Formula & System & Method & Remark & Trap energy E_T − E_V for the 0/-1 transition, with respect to the InP valence band [eV] & Thermodynamic transition level (0/-1), energy below the conduction band edge of InP [eV] & Fermi level above the amorphous Al₂O₃ VBM at which charge states 0 and -1 have equal formation energy [eV] & E_C − E_t (0/-1, a-Al₂O₃) [eV] & Trap energy E_T − E_V for the -1/-2 transition, with respect to the InP valence band [eV] & Thermodynamic transition level (-1/-2), energy below the conduction band edge of InP [eV] \\
\hline
substitutional P on an In site near the Al₂O₃/InP(001) interface with In-terminated InP & at 0.9 Å into InP off interface 1, the cation-terminated InP (001) upper face bordering Al₂O₃, with bonds to 2 O and 2 P & HSE06 & one site in one model; one charge is only metastable; includes a wider rearrangement of the stack; not converged with the cell's size; this method missed its lab check & 1.73 & -0.41 & 3.45 & 1.99 & 1.90 & -0.58 \\